Relaxed structures from a DFT study of C on Si's site near the interface of SiO2 on the polar faces of 4H-SiC

They can include metastable forms and reference structures, such as a clean host or a free molecule. Learned potentials proposed many of the starting structures, and made any amorphous part.

A periodic cell (C92H8O63Si119, charge -2), relaxed in r2SCAN:
282
Lattice="11.0972 0 0 -0.4268 11.089 0 -0.8096 0.6209 25.9901" pbc="T T T"
C 4.13 4.627 0.47
C 5.016 1.618 0.645
C 9.985 3.022 0.637
C 3.214 7.604 0.64
C 1.934 2.375 0.734
C 1.017 5.3 0.724
C 6.22 6.863 0.696
C 8.326 9.063 0.744
C 10.925 0.101 0.771
C 7.071 3.851 0.783
C 9.224 6.065 0.786
C 0.234 8.288 0.813
C 5.372 9.791 0.826
C 2.377 10.59 0.782
C 7.934 0.89 0.941
Si 3.694 2.879 1.192
Si 2.807 5.837 1.157
Si 0.604 3.551 1.3
Si 8.77 4.297 1.337
Si 5.797 5.111 1.276
Si 7.909 7.339 1.338
Si 4.924 8.071 1.338
Si 1.951 8.826 1.332
Si 1.506 0.662 1.39
Si 9.581 1.323 1.388
Si 6.699 2.092 1.354
Si -0.183 6.582 1.423
Si 10.034 9.508 1.39
Si 7.071 10.324 1.408
Si 4.102 11.036 1.364
C 3.654 2.885 3.145
C 2.784 5.823 3.122
C 0.633 3.591 3.211
C 8.77 4.336 3.233
C 5.762 5.1 3.189
C 7.911 7.304 3.237
C 4.91 8.049 3.233
C 1.942 8.799 3.234
C 1.507 0.664 3.273
C 9.648 1.38 3.294
C 6.612 2.145 3.271
C -0.196 6.561 3.282
C 10.039 9.514 3.276
C 7.052 10.242 3.306
C 4.079 11.024 3.256
Si 3.223 1.168 3.848
Si 5.341 3.372 3.837
Si 2.36 4.103 3.784
Si 7.475 5.574 3.833
Si 4.478 6.321 3.818
Si 1.527 7.06 3.834
Si 6.21 0.415 3.884
Si 0.227 1.882 3.896
Si 8.332 2.606 3.864
Si 10.469 4.825 3.862
Si 9.61 7.796 3.885
Si 6.619 8.534 3.878
Si 3.643 9.295 3.864
Si 0.653 10.021 3.878
Si 8.755 10.75 3.896
C 2.356 4.109 5.718
C 7.464 5.578 5.741
C 4.472 6.327 5.733
C 1.513 7.062 5.743
C 6.189 0.405 5.781
C 3.209 1.163 5.763
C 0.223 1.889 5.789
C 8.321 2.619 5.766
C 5.327 3.375 5.751
C 10.463 4.837 5.756
C 9.603 7.795 5.776
C 6.606 8.532 5.775
C 3.631 9.291 5.77
C 0.646 10.019 5.781
C 8.75 10.748 5.79
Si 1.502 0.662 6.395
Si 9.6 1.388 6.38
Si 6.605 2.131 6.373
Si 3.63 2.884 6.379
Si 0.656 3.616 6.368
Si 8.747 4.345 6.362
Si 5.748 5.098 6.359
Si 2.778 5.827 6.37
Si -0.199 6.565 6.362
Si 7.884 7.305 6.372
Si 4.901 8.048 6.383
Si 1.928 8.787 6.387
Si 10.03 9.523 6.397
Si 7.035 10.261 6.397
Si 4.057 11.016 6.395
C -0.203 6.572 8.248
C 1.489 0.662 8.294
C 9.585 1.385 8.261
C 6.591 2.122 8.267
C 3.623 2.879 8.288
C 0.652 3.623 8.257
C 8.74 4.35 8.251
C 5.738 5.104 8.252
C 2.768 5.831 8.28
C 7.874 7.318 8.254
C 4.893 8.053 8.284
C 1.917 8.786 8.286
C 10.019 9.524 8.289
C 7.022 10.268 8.298
C 4.044 11.011 8.299
Si 10.045 3.1 8.848
Si 7.001 3.85 8.845
Si 9.172 6.104 8.835
Si 7.879 0.909 8.916
Si 4.89 1.644 8.943
Si 1.917 2.396 8.918
Si 4.042 4.601 8.92
Si 1.061 5.34 8.91
Si 6.172 6.821 8.901
Si 3.195 7.554 8.923
Si 0.205 8.292 8.903
Si 8.301 9.036 8.911
Si 5.315 9.775 8.934
Si 2.34 10.515 8.92
Si -0.658 11.258 8.904
C 10.046 3.091 10.713
C 6.981 3.84 10.701
C 9.162 6.113 10.688
C 7.87 0.914 10.831
C 1.906 2.408 10.825
C 4.036 4.604 10.835
C 1.052 5.343 10.826
C 6.164 6.821 10.803
C 3.191 7.558 10.833
C 0.19 8.29 10.798
C 8.285 9.039 10.811
C 5.304 9.775 10.848
C 2.328 10.518 10.812
C -0.673 11.267 10.797
C 4.877 1.643 10.881
Si 8.728 4.349 11.115
Si 1.468 0.674 11.398
Si 9.576 1.417 11.448
Si 0.6 3.622 11.448
Si 5.767 5.084 11.409
Si -0.261 6.558 11.411
Si 7.878 7.292 11.406
Si 1.895 8.792 11.426
Si 10.002 9.536 11.398
Si 6.601 2.153 11.468
Si 3.596 2.896 11.507
Si 2.764 5.839 11.473
Si 4.895 8.048 11.486
Si 7.009 10.277 11.466
Si 4.019 10.992 11.505
C 8.725 4.336 12.84
C 1.459 0.683 13.246
C 5.805 5.069 13.294
C -0.299 6.535 13.32
C 7.887 7.266 13.305
C 1.867 8.792 13.298
C 9.992 9.552 13.264
C 9.558 1.444 13.414
C 6.607 2.166 13.406
C 0.55 3.63 13.387
C 2.776 5.855 13.387
C 4.902 8.041 13.434
C 6.997 10.282 13.364
C 4.006 10.978 13.442
C 3.568 2.916 13.47
Si 7.624 5.431 13.822
Si 0.595 10.046 13.848
Si 0.19 1.886 13.949
Si 8.342 2.872 13.893
Si 10.184 4.789 13.862
Si 1.408 7.073 13.916
Si 9.578 7.817 13.877
Si 8.712 10.772 13.95
Si 6.148 0.434 14.046
Si 3.136 1.146 13.974
Si 5.335 3.4 13.984
Si 2.225 4.187 14.049
Si 4.552 6.284 13.975
Si 6.641 8.522 13.983
Si 3.539 9.207 14.066
C 8.715 4.392 15.167
H 1.238 7.162 15.361
O 9.5 7.959 15.508
O 0.604 10.235 15.473
O 2.879 1.049 15.6
O 0.335 1.706 15.599
O 5.498 3.579 15.616
O 4.824 6.118 15.603
O 6.946 8.56 15.613
O 8.707 10.515 15.583
O 6.022 0.503 15.67
O 1.936 4.464 15.656
O 3.32 8.918 15.676
Si 1.411 0.584 16.149
Si 8.433 9.009 16.169
H 8.699 4.423 16.254
Si 5.156 4.841 16.577
Si 2.362 5.104 17.099
O 2.469 6.708 17.07
Si 2.912 8.274 17.141
Si 6.134 0.751 17.276
H 10.338 1.72 17.398
O 3.818 4.486 17.4
O 7.355 1.8 17.482
O 1.333 0.451 17.721
O 8.642 8.953 17.738
O 6.206 5.134 17.76
O 1.619 9.005 17.788
O 5.995 10.391 17.938
O 4.816 1.4 17.951
O 4.236 8.383 18.042
O 9.872 1.479 18.204
O 1.442 4.595 18.32
Si 8.482 2.189 18.576
O 8.678 3.813 18.621
Si 1.249 10.296 18.726
O 8.785 6.542 18.823
Si 5.404 9.17 18.853
Si 8.22 8.056 19.02
O 6.608 8.094 19.094
O 2.877 2.592 19.31
Si 4.417 2.073 19.395
Si 5.774 4.905 19.361
O 2.58 10.665 19.477
O 5.368 3.369 19.604
Si 8.597 5.121 19.591
O -0.069 10.095 19.635
Si 1.832 3.744 19.668
H 4.724 5.839 19.755
O 8.007 1.588 20.005
O 0.448 3.122 20.223
O 7.115 5.169 20.239
O 8.881 8.738 20.315
O 4.876 9.694 20.255
O 4.631 1.086 20.633
O 9.728 4.983 20.732
O 2.432 4.725 20.841
Si 9.989 9.803 20.838
Si 3.598 10.623 20.791
Si -0.529 3.744 21.362
O 9.18 11.101 21.402
Si 8.631 1.315 21.475
O 9.549 2.602 21.833
O 1.149 6.806 21.788
O -0.273 9.11 22.03
O 2.911 10.139 22.068
Si 1.728 5.34 22.175
O 7.35 1.179 22.488
O 0.46 4.349 22.514
Si 0.26 7.78 22.735
O 10.035 6.934 23.193
O 2.688 5.489 23.471
C 6.847 1.37 23.785
O 5.465 1.472 23.78
O 9.078 4.544 23.948
O 1.161 8.077 24.046
O 4.358 3.708 24.232
O 2.855 1.596 24.332
O 9.811 1.961 24.335
O 7.348 2.589 24.298
O 5.244 6.051 24.306
O 3.936 8.096 24.262
O 6.554 8.635 24.289
O 0.167 11.316 24.324
Si 9.677 5.98 24.431
O 8.933 10.277 24.38
O 6.672 11.319 24.52
Si 3.851 5.184 24.572
O 2.599 10.161 24.576
Si 4.32 2.187 24.732
Si 8.821 3.168 24.791
Si 5.374 7.606 24.818
Si 2.5 8.591 24.779
Si 7.408 9.921 24.89
Si 1.662 11.383 24.917
Si 9.786 11.593 24.913
O -0.022 5.798 25.269
O 8.524 6.75 25.308
H 1.053 2.961 25.627
H 6.291 4.434 25.679
H -0.609 8.873 25.709
H 4.592 10.46 25.721

A periodic cell (C92H8O63Si119, charge -1, net moment 1 μB), relaxed in r2SCAN:
282
Lattice="11.0972 0 0 -0.4268 11.089 0 -0.8096 0.6209 25.9901" pbc="T T T"
C 4.052 4.61 0.497
C 3.148 7.623 0.642
C 7.929 1.059 0.744
C 4.898 1.622 0.691
C 0.942 5.3 0.717
C 6.134 6.861 0.693
C 8.256 9.028 0.71
C 10.82 0.116 0.759
C 1.861 2.382 0.764
C 9.988 3.055 0.783
C 7.008 3.89 0.788
C 9.154 6.071 0.805
C 0.16 8.29 0.799
C 5.271 9.808 0.793
C 2.287 10.554 0.762
Si 2.735 5.841 1.15
Si 3.6 2.892 1.25
Si 5.717 5.127 1.293
Si 7.83 7.325 1.349
Si 4.854 8.081 1.338
Si 1.871 8.813 1.347
Si 7.005 10.328 1.254
Si 1.43 0.66 1.376
Si 6.568 2.178 1.367
Si 0.579 3.579 1.378
Si 8.715 4.319 1.387
Si -0.249 6.586 1.424
Si 9.961 9.502 1.373
Si 4.001 11.029 1.38
Si 9.608 1.371 1.489
C 2.733 5.836 3.116
C 6.573 2.152 3.248
C 3.599 2.896 3.172
C 5.71 5.11 3.195
C 7.856 7.319 3.232
C 4.861 8.067 3.221
C 1.886 8.802 3.234
C 7.014 10.313 3.186
C 1.449 0.666 3.258
C 9.583 1.388 3.327
C 0.6 3.608 3.259
C 8.717 4.358 3.26
C -0.241 6.57 3.28
C 9.983 9.521 3.256
C 4.013 11.029 3.253
Si 5.291 3.387 3.847
Si 2.322 4.124 3.82
Si 4.431 6.337 3.821
Si 1.48 7.067 3.843
Si 6.575 8.572 3.834
Si 6.154 0.426 3.863
Si 3.165 1.175 3.86
Si 0.192 1.894 3.916
Si 8.281 2.633 3.889
Si 10.428 4.843 3.886
Si 7.421 5.594 3.852
Si 9.565 7.804 3.882
Si 3.589 9.3 3.869
Si 0.601 10.024 3.879
Si 8.708 10.751 3.892
C 5.302 3.381 5.745
C 2.332 4.125 5.731
C 7.431 5.595 5.743
C 4.443 6.34 5.726
C 1.484 7.07 5.74
C 6.581 8.564 5.733
C 6.16 0.415 5.754
C 3.174 1.171 5.76
C 0.191 1.896 5.79
C 8.287 2.632 5.768
C 10.432 4.849 5.765
C 9.575 7.806 5.764
C 3.598 9.3 5.761
C 0.612 10.027 5.772
C 8.714 10.753 5.774
Si 1.473 0.667 6.402
Si 9.57 1.394 6.383
Si 6.576 2.137 6.378
Si 3.604 2.892 6.386
Si 0.63 3.629 6.378
Si 8.719 4.361 6.371
Si 5.72 5.11 6.362
Si 2.754 5.843 6.381
Si -0.225 6.577 6.368
Si 7.856 7.326 6.361
Si 4.877 8.064 6.371
Si 1.899 8.794 6.388
Si 10.002 9.53 6.396
Si 7.007 10.276 6.394
Si 4.029 11.024 6.391
C 8.729 4.359 8.245
C 5.725 5.111 8.243
C -0.213 6.584 8.243
C 7.861 7.331 8.235
C 1.478 0.67 8.287
C 9.574 1.392 8.252
C 6.578 2.127 8.258
C 3.612 2.887 8.282
C 0.642 3.631 8.253
C 2.759 5.843 8.276
C 4.886 8.063 8.264
C 1.907 8.795 8.275
C 10.01 9.534 8.278
C 7.013 10.278 8.282
C 4.034 11.021 8.285
Si 10.038 3.108 8.848
Si 6.992 3.857 8.84
Si 9.164 6.115 8.829
Si 7.872 0.916 8.914
Si 4.881 1.653 8.943
Si 1.909 2.404 8.919
Si 4.033 4.61 8.921
Si 1.055 5.35 8.909
Si 6.165 6.83 8.892
Si 3.19 7.566 8.921
Si 0.201 8.301 8.904
Si 8.296 9.045 8.903
Si 5.309 9.783 8.925
Si 2.333 10.52 8.914
Si -0.666 11.266 8.903
C 10.056 3.097 10.704
C 6.99 3.845 10.688
C 9.173 6.12 10.676
C 7.88 0.919 10.817
C 1.912 2.414 10.816
C 4.043 4.611 10.825
C 1.063 5.351 10.813
C 6.174 6.826 10.784
C 3.203 7.569 10.824
C 0.207 8.298 10.794
C 8.301 9.043 10.792
C 5.317 9.781 10.826
C 2.338 10.521 10.797
C -0.664 11.275 10.787
C 4.882 1.652 10.869
Si 8.738 4.355 11.106
Si 1.482 0.675 11.389
Si 9.588 1.425 11.445
Si 0.613 3.633 11.445
Si 5.778 5.09 11.397
Si -0.243 6.564 11.407
Si 7.89 7.297 11.392
Si 1.914 8.8 11.436
Si 10.019 9.544 11.392
Si 7.027 10.277 11.447
Si 6.612 2.158 11.458
Si 3.6 2.905 11.506
Si 2.776 5.848 11.469
Si 4.913 8.056 11.475
Si 4.032 10.996 11.487
C 8.749 4.338 12.827
C 1.492 0.68 13.229
C 10.028 9.557 13.25
C 5.829 5.07 13.271
C -0.261 6.537 13.308
C 7.917 7.265 13.28
C 1.908 8.803 13.316
C 7.035 10.275 13.33
C 9.591 1.451 13.409
C 6.632 2.165 13.384
C 0.576 3.645 13.38
C 2.804 5.869 13.373
C 4.943 8.045 13.41
C 4.037 10.979 13.401
C 3.581 2.927 13.464
Si 7.647 5.434 13.806
Si 9.612 7.815 13.843
Si 0.24 1.892 13.919
Si 8.365 2.877 13.886
Si 10.207 4.796 13.853
Si 1.445 7.082 13.928
Si 0.628 10.053 13.863
Si 8.744 10.773 13.932
Si 6.182 0.418 13.992
Si 3.175 1.146 13.955
Si 5.354 3.398 13.959
Si 4.583 6.289 13.957
Si 6.682 8.521 13.97
Si 2.241 4.221 14.07
Si 3.6 9.214 14.069
C 8.735 4.407 15.151
H 1.306 7.175 15.38
O 9.557 7.942 15.466
O 0.645 10.245 15.492
O 6.06 0.385 15.6
O 2.958 1.016 15.576
O 0.467 1.74 15.552
O 5.514 3.565 15.58
O 4.866 6.123 15.575
O 7.009 8.545 15.597
O 8.747 10.505 15.558
O 1.926 4.599 15.662
O 3.499 8.921 15.689
Si 8.504 8.995 16.139
Si 1.493 0.589 16.163
H 8.716 4.453 16.237
Si 5.184 4.829 16.541
H 10.457 1.963 16.809
Si 2.412 5.204 17.124
Si 6.266 0.7 17.178
O 7.411 1.847 17.222
O 2.61 6.822 17.176
Si 3.206 8.353 17.214
O 3.831 4.494 17.333
O 10.032 1.629 17.608
O 1.453 0.525 17.737
O 6.24 5.106 17.71
O 8.83 8.897 17.685
O 4.913 1.14 17.893
O 2.114 9.274 17.939
O 6.351 10.389 17.854
O 4.561 8.436 18.104
Si 8.663 2.188 18.186
O 8.784 3.785 18.445
O 1.508 4.666 18.354
O 8.887 6.423 18.775
Si 5.776 9.224 18.834
Si 1.703 10.588 18.821
Si 8.501 7.977 18.97
O 6.908 8.112 19.167
O 2.93 2.598 19.305
O 5.336 3.135 19.285
Si 5.762 4.652 19.267
Si 4.326 1.699 19.359
O 8.41 1.353 19.539
Si 8.606 4.999 19.503
Si 1.855 3.698 19.642
O 2.908 11.299 19.55
H 4.745 5.593 19.751
O 0.519 10.073 19.809
O 0.443 3.043 20.136
O 7.125 4.942 20.131
O 9.376 8.595 20.168
O 5.453 9.881 20.274
O 9.678 4.832 20.705
O 5.142 1.287 20.761
Si -0.698 9.693 20.77
O 2.392 4.595 20.916
Si 8.847 1.035 21.045
O 9.572 11.009 21.183
Si -0.588 3.568 21.275
Si 5.538 11.132 21.29
O 9.475 2.396 21.683
O 7.062 11.565 21.73
O 1.051 6.622 21.826
O -0.111 9.008 22.122
Si 1.609 5.147 22.208
O 0.339 4.147 22.506
O 4.91 10.52 22.694
Si 0.202 7.594 22.789
O 9.924 6.811 23.205
O 2.51 5.333 23.551
C 5.045 11.089 23.89
O 5.117 1.306 23.959
O 8.761 4.482 24.106
O 1.113 7.827 24.12
O 9.684 2.042 24.319
O 4.269 3.627 24.265
O 5.063 5.996 24.3
O 3.871 8.164 24.275
O 6.554 8.375 24.253
O 2.291 10.096 24.326
O 8.685 10.371 24.335
O -0.048 11.274 24.331
O 2.557 1.615 24.417
Si 9.529 5.893 24.464
O 6.251 10.936 24.496
Si 3.714 5.096 24.601
Si 4.039 2.151 24.816
Si 5.267 7.527 24.812
Si 2.39 8.549 24.783
Si 7.273 9.729 24.851
Si 1.446 11.323 24.906
Si 9.582 11.643 24.877
Si 8.733 3.143 25.044
O -0.164 5.655 25.289
O 8.48 6.79 25.34
O 7.358 2.223 25.351
H 0.977 3.018 25.659
H 6.229 4.484 25.685
H -0.668 8.87 25.694
H 4.381 10.435 25.681

A periodic cell (C92H8O63Si119), relaxed in r2SCAN:
282
Lattice="11.0972 0 0 -0.4268 11.089 0 -0.8096 0.6209 25.9901" pbc="T T T"
C 4.104 4.613 0.464
C 4.999 1.603 0.601
C 3.194 7.602 0.614
C 10.876 0.096 0.744
C 7.987 1.089 0.688
C 1.92 2.369 0.725
C 0.992 5.292 0.71
C 6.195 6.866 0.668
C 8.378 8.958 0.717
C 5.25 9.781 0.739
C 2.345 10.56 0.719
C 10.045 3.049 0.769
C 7.057 3.895 0.783
C 9.205 6.053 0.816
C 0.222 8.28 0.793
Si 7.041 10.324 0.77
Si 2.778 5.833 1.143
Si 3.664 2.882 1.193
Si 5.772 5.135 1.28
Si 4.901 8.071 1.327
Si 1.926 8.808 1.325
Si 1.48 0.649 1.355
Si 6.639 2.176 1.36
Si 0.633 3.568 1.364
Si 8.765 4.31 1.392
Si -0.2 6.578 1.425
Si 7.891 7.314 1.364
Si 10.017 9.481 1.387
Si 4.057 11.024 1.355
Si 9.651 1.351 1.468
C 3.647 2.885 3.129
C 2.772 5.83 3.103
C 7.045 10.303 3.143
C 1.49 0.661 3.238
C 6.611 2.147 3.232
C 0.641 3.599 3.244
C 5.746 5.109 3.182
C 7.891 7.309 3.239
C 4.897 8.061 3.205
C 1.927 8.802 3.215
C 4.053 11.034 3.226
C 9.616 1.379 3.305
C 8.756 4.349 3.261
C -0.204 6.565 3.278
C 10.026 9.517 3.26
Si 6.216 0.398 3.825
Si 3.206 1.17 3.839
Si 5.331 3.38 3.828
Si 2.362 4.114 3.798
Si 4.469 6.337 3.812
Si 1.516 7.066 3.833
Si 6.618 8.601 3.802
Si 3.63 9.301 3.848
Si 0.222 1.883 3.899
Si 8.318 2.621 3.878
Si 10.465 4.836 3.881
Si 7.455 5.592 3.851
Si 9.596 7.801 3.881
Si 0.636 10.021 3.87
Si 8.706 10.734 3.856
C 6.179 0.415 5.741
C 3.196 1.17 5.747
C 5.324 3.378 5.734
C 2.358 4.119 5.719
C 7.454 5.589 5.744
C 4.466 6.338 5.72
C 1.507 7.069 5.735
C 6.601 8.56 5.726
C 3.622 9.3 5.748
C 0.213 1.891 5.78
C 8.31 2.625 5.762
C 10.457 4.844 5.763
C 9.598 7.802 5.766
C 0.638 10.026 5.768
C 8.738 10.751 5.763
Si 1.494 0.665 6.393
Si 9.589 1.385 6.373
Si 6.595 2.129 6.365
Si 3.625 2.888 6.375
Si 0.652 3.622 6.369
Si 8.739 4.355 6.366
Si 5.74 5.107 6.354
Si 2.775 5.84 6.37
Si -0.205 6.576 6.363
Si 7.872 7.327 6.354
Si 4.901 8.065 6.359
Si 1.922 8.796 6.379
Si 10.019 9.532 6.386
Si 7.026 10.274 6.377
Si 4.053 11.024 6.377
C 8.738 4.357 8.249
C 5.733 5.111 8.244
C -0.205 6.581 8.246
C 7.869 7.332 8.238
C 1.486 0.67 8.29
C 9.584 1.391 8.255
C 6.588 2.127 8.257
C 3.62 2.885 8.282
C 0.652 3.626 8.255
C 2.765 5.84 8.277
C 4.892 8.064 8.264
C 1.914 8.796 8.277
C 10.018 9.535 8.28
C 7.021 10.28 8.283
C 4.04 11.02 8.284
Si 10.044 3.106 8.848
Si 6.998 3.858 8.837
Si 9.168 6.115 8.826
Si 7.879 0.917 8.911
Si 4.889 1.651 8.935
Si 1.916 2.4 8.921
Si 4.039 4.608 8.915
Si 1.058 5.345 8.907
Si 6.169 6.833 8.887
Si 3.194 7.566 8.913
Si 0.204 8.302 8.9
Si 8.302 9.047 8.9
Si 5.315 9.785 8.917
Si 2.337 10.523 8.914
Si -0.659 11.266 8.905
C 10.05 3.098 10.716
C 6.984 3.851 10.695
C 9.162 6.122 10.681
C 7.877 0.925 10.831
C 1.907 2.41 10.836
C 4.038 4.611 10.829
C 1.051 5.344 10.824
C 6.165 6.833 10.794
C 3.192 7.57 10.828
C 0.195 8.298 10.8
C 8.296 9.048 10.804
C 5.308 9.787 10.832
C 2.326 10.526 10.812
C -0.667 11.276 10.805
C 4.879 1.652 10.875
Si 8.732 4.357 11.11
Si 1.47 0.677 11.419
Si 5.769 5.096 11.397
Si -0.258 6.564 11.403
Si 7.881 7.303 11.395
Si 1.897 8.802 11.431
Si 10.013 9.545 11.405
Si 7.019 10.282 11.446
Si 9.586 1.427 11.455
Si 6.604 2.166 11.456
Si 3.599 2.904 11.504
Si 0.602 3.622 11.46
Si 2.762 5.846 11.457
Si 4.898 8.065 11.47
Si 4.019 10.999 11.487
C 8.732 4.343 12.838
C 1.468 0.681 13.285
C 5.807 5.087 13.287
C -0.29 6.537 13.313
C 7.894 7.276 13.3
C 1.874 8.801 13.317
C 10.011 9.562 13.282
C 7.014 10.284 13.343
C 9.576 1.455 13.443
C 6.612 2.181 13.402
C 0.558 3.627 13.423
C 2.775 5.862 13.367
C 4.908 8.061 13.427
C 4.011 10.984 13.422
C 3.575 2.926 13.479
Si 7.63 5.443 13.812
Si 8.35 2.883 13.894
Si 10.19 4.796 13.865
Si 4.54 6.305 13.932
Si 1.415 7.075 13.909
Si 9.59 7.818 13.863
Si 0.611 10.049 13.905
Si 8.722 10.782 13.943
Si 6.16 0.431 13.976
Si 3.153 1.153 13.979
Si 0.213 1.878 14.011
Si 5.339 3.419 13.977
Si 6.653 8.53 13.976
Si 2.236 4.202 14.051
Si 3.547 9.221 14.066
C 8.714 4.41 15.165
H 1.264 7.146 15.358
O 9.528 7.951 15.499
O 6.045 0.428 15.602
O 2.939 1.039 15.616
O 5.492 3.638 15.618
O 4.75 6.177 15.572
O 6.971 8.571 15.617
O 0.663 10.217 15.559
O 8.724 10.525 15.583
O 0.398 1.66 15.685
O 1.968 4.506 15.671
O 3.32 8.955 15.705
Si 8.473 9.012 16.141
Si 1.512 0.556 16.239
H 8.694 4.452 16.251
Si 5.147 4.928 16.532
Si 2.359 5.15 17.111
Si 6.149 0.773 17.155
H 10.315 1.682 17.201
O 2.415 6.769 17.15
Si 3.028 8.275 17.166
O 7.37 1.81 17.358
O 3.839 4.575 17.425
O 4.806 1.506 17.719
O 6.225 5.325 17.67
O 8.725 8.961 17.716
O 1.623 0.438 17.852
O 4.458 8.241 17.922
O 5.981 10.456 17.937
O 9.912 1.487 18.06
O 2.012 9.122 18.122
O 1.439 4.589 18.326
Si 8.507 2.152 18.446
O 8.647 3.766 18.596
O 8.893 6.48 18.739
Si 5.542 9.108 18.724
Si 8.365 8.001 18.957
Si 1.443 10.371 18.986
Si 4.47 2.286 19.099
O 6.753 8.109 19.092
O 2.897 2.593 19.275
Si 5.805 5.104 19.258
O 5.384 3.554 19.413
Si 8.62 5.088 19.538
Si 1.786 3.703 19.651
H 4.762 6.013 19.721
O 7.998 1.446 19.835
O 0.039 10.15 19.757
O 4.912 9.613 20.138
O 0.419 3.011 20.196
O 7.139 5.264 20.166
O 2.531 10.7 20.199
O 4.951 1.249 20.25
O 9.061 8.598 20.275
O 9.699 4.871 20.716
Si 4.08 10.867 20.667
O 2.367 4.622 20.877
Si 10.045 9.719 20.876
Si 8.55 1.16 21.311
Si -0.603 3.599 21.33
O 9.085 10.956 21.375
O 9.409 2.46 21.745
O 1.025 6.668 21.781
O -0.247 9.036 22.104
Si 1.616 5.21 22.197
O 7.109 0.927 22.259
O 4.643 10.998 22.279
O 0.36 4.186 22.514
C 5.888 0.83 22.721
Si 0.171 7.628 22.776
O 9.923 6.818 23.195
O 2.56 5.398 23.497
O 5.479 1.64 23.599
O 8.832 4.481 24.065
O 1.134 7.851 24.057
O 4.268 3.666 24.179
O 3.92 8.162 24.232
O 6.618 8.389 24.177
O 2.831 1.472 24.254
O 9.708 2.034 24.311
O 5.116 6.014 24.265
O 2.321 10.052 24.264
O 8.743 10.388 24.267
O 0.041 11.371 24.29
Si 9.557 5.901 24.471
Si 3.755 5.141 24.578
Si 4.211 2.172 24.709
Si 5.339 7.552 24.784
Si 2.433 8.519 24.762
Si 7.365 9.701 24.88
O 6.253 10.853 24.949
Si 1.543 11.311 24.867
Si 9.646 11.639 24.87
Si 8.784 3.164 25.037
O 7.37 2.324 25.306
O -0.121 5.689 25.27
O 8.488 6.764 25.343
H 1.009 3.004 25.62
H 6.288 4.497 25.681
H -0.632 8.863 25.688
H 4.242 10.362 25.653
